Calculations on the calcium lead chloride CaPbCl₄ in P4/mmm with SevenNet-0 (machine-learned potential) (remark: without LO-TO splitting) yield a top optical phonon of 202 cm⁻¹.
Calculations on BaZnOTe in P3m1 with PET-MAD-S 1.6 (machine-learned potential) yield a shear modulus (Hill average) of 19.86 GPa, a Young's modulus (Hill average) of 52.29 GPa, an elastic constant C11 of 89.83 GPa, an elastic constant C12 of 42.46 GPa, an elastic constant C13 of 28.90 GPa and an elastic constant C33 of 60.93 GPa.
With DFT-LDA, we obtain for the zirconium platinum gallium antimonide Zr₂Pt₂GaSb in I4̄2d (remark: doubtful: it includes the strain energy of another functional's geometry) an energy of formation of -1.02 eV per atom.
Calculations on intermetallic ZrAuAg₂ in I4/mmm with GGA-PBEsol yield a density of states within about 0.2 eV of the Fermi level of 0.598 states/eV per atom, a mean Fermi velocity of 4.170 10⁵ m/s, a shear modulus (Hill average) of 43.41 GPa, a Young's modulus (Hill average) of 118.3 GPa, an elastic constant C11 of 183.4 GPa and an elastic constant C12 of 123.8 GPa.